Computed values

PtNiCuAl3 in R3m, iron on the nickel site, sublattice concentration 1/4; PBEsol; density of states within about 0.4 eV of the Fermi energy 0.551 states/eV per atom; degree of spin polarisation around EF -17.40 %; net spin magnetization integrated over the cell 2.974 μ_B; maximum local spin moment 2.740 μ_B
RbKBrI in R3m, selenium on the bromine site, sublattice concentration 1/7; LDA; lattice constant a 4.790 angstrom; c 23.23 angstrom; avg. dopant–NN distance (6 neighbors) 3.330 angstrom; relative change in volume per atom 0.145 %
MnCoS2 in R-3m; MACE-MPA-0 (machine-learned potential); mean atomic volume 14.8 Å³/atom
ordered InP0.5Sb0.5 (11-20) surface in P3m1, thickness t = 6.7 Å; r²SCAN; average nearest-neighbor distance 2.608 angstrom; film thickness (nucleus to nucleus) 5.196 angstrom; shortest interatomic distance d_min 2.506 angstrom